Simulation summary

DFT (r2SCAN) gives TlRhPaS₃ (Cmcm) an interband ε2 at 0.5 eV of 0.25, an interband ε2 at 0.75 eV of 6.7, an interband ε2 at 1 eV of 9.3, an interband ε2 at 1.25 eV of 7.9, an interband ε2 at 1.5 eV of 8.3 and an interband ε2 at 2 eV of 7.2.